Simulation summary

| compound | symmetry | theory | isotropic shear modulus μ (Hill approximation) [GPa] | Young's modulus (Voigt–Reuss–Hill average) [GPa] | elastic modulus C11 [GPa] | elastic modulus C12 [GPa] | elastic modulus C13 [GPa] | elastic modulus C33 [GPa] |
|---|---|---|---|---|---|---|---|---|
| HfTi3Mn2 | P4/mmm | PET-OMat-S (machine-learned potential) | 36.57 | 99.91 | 231.1 | 83.36 | 83.40 | 169.0 |
| Mn3Co3Si2 | R3m | PET-OMat-S (machine-learned potential) | 102.5 | 263.9 | 373.9 | 137.3 | 109.3 | 403.7 |